Computed values

HSE06 on r2SCAN+rVV10 geometries predicts that an isolated slab with 3 metal-atom layers built from bulk P21/c Hf0.5Zr0.5O2 in the (-111) orientation (Hf and Zr in alternate planes, with 4 × (O replaced by 2 F) on each face per 44 Å² cell) (remark: this method missed its lab check; the k-mesh can miss a band edge) has a bulk-referenced IP of the surface with the higher vacuum energy of 10.44 eV and an ionization energy (IE) from the bulk VBM to the lower of the two faces' vacuum levels of 10.42 eV.
r2SCAN+rVV10 gives an unsupported (010) nanosheet comprising 6 cationic layers of orthorhombic Pca21-Hf0.5Zr0.5O2 (polar axis c, Hf and Zr in alternate planes, 2×1 cell, bare, doped with 1 Sr for Hf and 1 O vacancy per 53 Å² cell, dopants in the middle layers) (remark: not checked against measurements; includes a lasting rearrangement of the host; the k-mesh can miss a band edge) a surface ionization potential on the side where the vacuum level lies higher of 8.06 eV, an IP (surface with the lower vacuum level) of 6.77 eV, a depth of the conduction band minimum below the higher of the two surface vacuum levels of 4.77 eV, an electron affinity of the surface with the lower vacuum level of 3.48 eV and a theoretical energy band gap (counting any surface states) of 3.29 eV.
one-shot HSE06 on r2SCAN+rVV10 orbitals and geometries predicts that a free-standing TiO2(110) thin film (rutile, P42/mnm, 6 cation layers) (2×1 cell, bare, doped with 1 La for Ti and 1 interstitial H per 38 Å² cell, dopants in the outermost cation layer) (remark: not checked against measurements; the k-mesh can miss a band edge) has a dopant-side surface ionization potential of 5.64 eV and an E_vac − E_VBM at the far surface of 8.34 eV.
one-shot HSE06 on r2SCAN+rVV10 orbitals and geometries predicts that a freestanding Hf0.5Zr0.5O2 membrane with (101) faces and 6 cation layers, derived from the tetragonal P42/nmc polymorph (indexed on a 3.6 × 3.6 × 5.2 Å cell, Hf and Zr in alternate planes, bare, doped with 2 Ga for Hf and 1 O vacancy per 45 Å² cell, dopants in the outermost cation layer) (remark: not checked against measurements; the doped film is only metastable; the k-mesh can miss a band edge) has a dopant-side surface ionization potential of 7.89 eV, an E_vac − E_VBM at the far surface of 7.89 eV, an electron affinity χ on the dopant side of 2.88 eV, an electron affinity (EA) at the face farther from the dopants of 2.88 eV and a theoretical energy band gap (counting any surface states) of 5.01 eV.
one-shot HSE06 on r2SCAN+rVV10 orbitals and geometries gives an isolated TiO2(100) slab of 8 cation layers cleaved from bulk anatase (I41/amd) (2×1 cell, with 2 × (O replaced by 2 Cl) on each face per 72 Å² cell) (remark: not checked against measurements; the k-mesh can miss a band edge) a mean IE of the two faces of 9.05 eV.
r2SCAN+rVV10 gives an unsupported (011) nanosheet comprising 10 cationic layers of orthorhombic Pca21-ZrO2 (polar axis c, bare) (remark: the same calculation in HSE06 missed its lab check; it may have no barrier to the lower form; only metastable; the k-mesh can miss a band edge) an ionisation energy I from bulk Ev at the surface with positive bound charge of 5.44 eV and a depth of the bulk valence band maximum below the vacuum level of the negative polar face of 7.37 eV.
one-shot HSE06 on r2SCAN+rVV10 orbitals and geometries gives an isolated TiO2(101) slab of 6 cation layers cleaved from bulk anatase (I41/amd) (2×1 cell, bare, doped with 2 Dy for Ti and 1 O vacancy per 39 Å² cell, dopants in the middle layers) (remark: not checked against measurements; the k-mesh can miss a band edge; 4f levels left out) a surface ionization potential on the side where the vacuum level lies higher of 8.40 eV and an IP (surface with the lower vacuum level) of 8.21 eV.
one-shot HSE06 on r2SCAN+rVV10 orbitals and geometries predicts that a vacuum-separated Hf0.5Zr0.5O2 (001) slab containing 6 cation planes and constructed from the antipolar orthorhombic structure (space group Pbca) (indexed on a 10.0 × 5.2 × 5.1 Å cell, Hf and Zr in alternate planes, bare, doped with 2 La for Hf and 1 O vacancy per 53 Å² cell, dopants in the middle layers) (remark: not checked against measurements; the doped film is only metastable; the k-mesh can miss a band edge) has a surface ionization potential on the side where the vacuum level lies higher of 7.88 eV, an IP (surface with the lower vacuum level) of 7.32 eV, a depth of the conduction band minimum below the higher of the two surface vacuum levels of 3.14 eV, an electron affinity of the surface with the lower vacuum level of 2.59 eV and a theoretical energy band gap (counting any surface states) of 4.74 eV.
r2SCAN+rVV10 predicts that a free-standing (011) film of 5 cation layers cut from polar orthorhombic (Pmn21) HfO2 (indexed on a 3.4 × 5.1 × 3.8 Å cell, at -3% biaxial strain, bare, faces named by its polarization as cut) (remark: not checked against measurements; the film left that phase as it relaxed, and what it became depends on the search; the k-mesh can miss a band edge) has an ionization potential (IP) on the positive-polarization side of 7.24 eV, an E_vac − E_VBM at the negative polar surface of 7.24 eV, a χ (P⁺ surface) of 2.75 eV, a depth of the conduction band minimum below the vacuum level of the negative polar face of 2.75 eV and a theoretical energy band gap (counting any surface states) of 4.49 eV.
r2SCAN+rVV10 gives a free-standing SnO2(001) thin film (rutile, P42/mnm, 10 cation layers) (with 1 HF taken up on each face per 23 Å² cell) (remark: the same calculation in HSE06 missed its lab check; sensitive to the arrangement of H; the k-mesh can miss a band edge) a bulk-referenced IP of the surface with the higher vacuum energy of 8.51 eV and an ionization energy (IE) from the bulk VBM to the lower of the two faces' vacuum levels of 8.45 eV.
one-shot HSE06 on r2SCAN+rVV10 orbitals and geometries predicts that an isolated TiO2(101) slab of 6 cation layers cleaved from bulk anatase (I41/amd) (2×1 cell, bare, doped with 1 Hf for Ti per 39 Å² cell, dopants in the second cation layer) (remark: not checked against measurements; the k-mesh can miss a band edge) has a dopant-side surface ionization potential of 8.47 eV and an E_vac − E_VBM at the far surface of 8.38 eV.
r2SCAN+rVV10 gives a free-standing (-111) film of 6 cation layers cut from monoclinic (P21/c) ZrO2 (bare, doped with 2 In for Zr and 1 O vacancy per 44 Å² cell, dopants in the outermost cation layer) (remark: not checked against measurements; the k-mesh can miss a band edge) a dopant-side surface ionization potential of 6.36 eV, an E_vac − E_VBM at the far surface of 6.85 eV, an electron affinity χ on the dopant side of 3.24 eV, an electron affinity (EA) at the face farther from the dopants of 3.73 eV and a theoretical energy band gap (counting any surface states) of 3.12 eV.